Calculated properties

r2SCAN+rVV10 predicts that an adsorbed Mo monomer on compressively strained Cu(110) (3%, biaxial) (remark: this method missed its lab check on metal adatoms; the adatom is metastable, as it's lower once it enters or rearranges the surface; the adatom is partly embedded, or the surface buckles under it) has an adatom adsorption energy E_ads (gas-phase atom as zero, negative if bound) of -3.092 eV.

PBE0-D3(BJ)//ωB97X-D3(BJ) gives the gas-phase ion-pair formation e⁻ + YO → Y⁺ + O⁻ + e⁻ (remark: not checked against measurements; a ground state's spin is unsure) a 0 K thermochemical threshold energy of 12.01 eV.

DFT (LDA) gives La-substituted polar orthorhombic ZrO2 with La on 6.25% of cation sites and 1.56% of the O sites vacant to compensate it ((111) film, +1% biaxial strain, one Zr30La2O63 SQS) (remark: not checked against measurements) an εr^S (static, mean) of 27.3, a static relative permittivity εr along the film normal at constant strain of 27.2, an orientationally averaged ε∞ of 5.45, an ε11^S (static, a = long axis) of 22.8, a κ along b (static, fixed strain) of 28.5 and a static dielectric constant along the polar c axis at fixed strain of 30.5.

HSE06 at r2SCAN's lattice gives C on Al's site next to interstitial O in α-Al2O3 in R-3c (charge -1, C1 symmetry) a length of the shortest O–C bond at the defect center of 1.157 Å.

DD-RSH-CAM predicts that a Nb dopant on a Mo site in 3R-moly disulfide (remark: this method missed its lab check) has a most positive thermodynamically stable charge state of 0.00 e and a lowest stable net charge of -1 e.

rev-vdW-DF2 predicts that a 5-layer stack of WS2 in AbA BcB CbC BcB CaC stacking (stacking written from the bottom layer up, anion sites capitalized) (remark: not checked against measurements) has a distance between neighboring atomic planes at the interface of layers 1 and 2 from the bottom of 3.051 Å, a distance between neighboring atomic planes at the interface of layers 2 and 3 from the bottom of 3.055 Å, a distance between neighboring atomic planes at the interface of layers 3 and 4 from the bottom of 3.056 Å and a distance between neighboring atomic planes at the interface of layers 4 and 5 from the bottom of 3.051 Å.

rev-vdW-DF2 gives BHOC(CF3)(CHC(CF3)(O))* → BOC(CF3)(CHC(CF3)(O))* + H* on Ru(0001) (remark: this method missed its lab check) an activation energy from the adsorbed reactant of 0.20 eV.

r2SCAN+rVV10 gives the reaction C (adatom) + Ge (top layer) → C (top layer) + Ge (adatom) (an adatom's exchange into the top layer) on clean Ge(001)-(2×1) surface (2.56 nm² surface cell) a zero-point correction to the activation barrier (from an intermediate) of -0.02 eV and a ZPE correction to the reaction energy of 0.01 eV.

r2SCAN ΔSCF on r2SCAN+rVV10 geometries gives a C atom (in C8H8O2Ru; bonded to O and Ru; one of 2 alike) of the adsorbed product of the step Ru(chd)(CO)3 → Ru(chd)(CO)2* + CO (chd = 1,3-cyclohexadiene) on α-cristobalite SiO2(101) with 4.9 Q³ silanols/nm² (surface coverage 0.61 nm⁻²) (remark: its lab check passed, but had no case like this; the product may have lower forms) a C 1s binding energy (referenced to the vacuum level of the adsorbate-free surface, calibrated to one measured line) of 292.08 eV.

r2SCAN+rVV10//rev-vdW-DF2 predicts that the reaction Ti(HN(CH3)2)Cp(NH)* → TiCp(NH)* + HN(CH3)2* on N/Ti-terminated TiN(100) (remark: this method puts whole depositions too far uphill) has a ΔEr (each adsorbed species calculated separately) of -0.31 eV.

harmonic transition-state theory on optB88-vdW//rev-vdW-DF2 gives *SiCl2I → *SiClI + *Cl on NbSi2(10-12) (Si-terminated) (remark: the same calculation in rev-vdW-DF2 missed its lab check on barriers) a log10 of the forward rate constant in s⁻¹ at 200 °C of 9.2, a log10 of the forward rate constant in s⁻¹ at 300 °C of 9.8, a log10 of the forward rate constant in s⁻¹ at 400 °C of 10.2 and a log10 of the reverse rate constant in s⁻¹ at 300 °C, per site at unit coverages of 7.8.

r2SCAN+rVV10//rev-vdW-DF2 gives the reaction Ni(acac)* → Ni(CH3C(O)CC(CH3)O)* + H* on Al/Ni-terminated NiAl(110) (acac: acetylacetonate) (remark: this method puts whole depositions too far uphill) a ΔEr (each adsorbed species calculated separately) of 0.06 eV.

DFT-r2SCAN gives Pd interstitial migration in wurtzite aluminium nitride in P63mc (path: the lowest for long-range travel within one plane, charge 0) (remark: not checked against measurements) an activation barrier for hopping of 1.12 eV, an activation volume for migration (positive when the barrier increases with pressure) of 3.2 Å^3, a biaxial strain sensitivity of the activation energy for migration, (001) plane, tension positive of -15 meV/%, a smallest signed change in migration barrier per unit tensile strain over all orientations, uniaxial stress along [100] of -13 meV/% and a maximum strain derivative of the migration barrier over orientations, uniaxial stress along [100] (tensile strain positive) of -2 meV/%.

ωB97M-V//ωB97X-D3(BJ) predicts that the gas-phase dissociative electron attachment e⁻ + BMe(NEt2) → B(NEt2) + CH3⁻ (remark: not checked against measurements) has a 0 K thermochemical threshold energy of 2.76 eV.

RPBE on r2SCAN geometries gives interstitial W in ZrN in Fm-3m (remark: not checked against measurements) a solution energy of W relative to bulk W of 10.26 eV.

B2GP-PLYP-D3(BJ)//ωB97X-D3(BJ) predicts that the gas-phase dissociation Ti(MeCp)Cl3 → TiCl3 + MeCp (remark: not checked against measurements) has a bond cleavage energy at 0 K of 3.57 eV.

PBE0-D3(BJ) gives gaseous Zr(CH2Ph)Cl3 a distance from the central Zr to the ligand C atom of 2.240 Å, a smallest Zr-Cl interatomic distance, central atom to ligand of 2.334 Å, a longest Zr-Cl bond length, centre to ligand of 2.362 Å, a q(Zr) of the central atom, IAO of 1.29 e and a Q_Bader of the central Zr of 2.29 e.

DFT-r2SCAN gives sigma-5 (310)[001] symmetric tilt grain boundary in fcc Ir with Cl impurity (ground-state interstitial site, Γ = 1/0.94 atoms/nm²) (remark: this method missed its lab check) a ΔE_seg (bulk Ir substitutional reference, negative = exothermic segregation) of -1.39 eV.

ωB97M-V//ωB97X-D3(BJ) gives gaseous Fe(allyl) (name: (allyl)iron) (remark: not checked against measurements; a ground state's spin is unsure) a vertical ionization energy of 6.52 eV, an E(neutral) − E(anion) with both at the neutral equilibrium geometry of 0.84 eV and an electron affinity E(optimized neutral) − E(optimized anion) of 0.91 eV.

LAK ΔSCF on r2SCAN geometries gives an O atom (neighbours Ga at 1.79 Å (which has 4 O), Zn at 1.89 Å (4 O), Zn at 1.92 Å (3 O); 2.54 Å from the defect) at interstitial H (charge -1; as H on metal; nearest metals Zn at 1.7 Å, Zn at 1.7 Å, Ga at 2.6 Å, Zn at 2.7 Å and Ga at 3.0 Å) in amorphous mixed oxide of indium, gallium and zinc in the atomic proportions 1:3:6 (remark: not checked against measurements; a learned potential made the glass; usually not the lowest form at this charge; without the cell's charged background, about 0.2 eV higher per unit of positive charge) an O 1s BE shift vs. mean O BE of the defect-free film of -0.19 eV.

r2SCAN-D4//ωB97X-D3(BJ) predicts that cleavage of the SiF2–SH bond in gas-phase SiF2(SH) (remark: not checked against measurements) has a bond cleavage energy at 0 K of 2.07 eV.

DFT-PBEsol predicts that Mg solute substituting for Al at the edge dislocation with Burgers vector 1/2⟨110⟩ in aluminium in Fm-3m (1/2⟨110⟩(111) slip system, dislocation line along ⟨112⟩, one defect every 9.8 Å along the dislocation) has a shortest interatomic distance to Mg at the core of 2.8 Å, a Löwdin charge on Mg at the dislocation core of 1.46 e, a distance of the lowest-energy site from the dislocation core centre of 2.8 Å and a ΔV/V (Voronoi) of its most favorable site in the clean core of 8.0 %.

r2SCAN+rVV10 predicts that the reaction Ru(chd)(CO)3 → Ru(chd)(CO)2* + CO (Ru(chd)(CO)3 = tricarbonyl(1,3-cyclohexadiene)ruthenium) on a-HfO2 with a surface OH coverage of 6.7 per nm² (1.19 nm² supercell) (remark: one patch of a glass that a learned potential made) has a Ru–O bond length of the newly formed bond in the product of 2.35 Å.

ωB97X-D3(BJ) predicts that gaseous IrH(CO)3 (name: tricarbonylhydridoiridium) has a zero-point energy of 0.884 eV, a harmonic wavenumber of the lowest-frequency vibration of 33 cm⁻¹ and a highest harmonic vibrational frequency of 2252 cm⁻¹.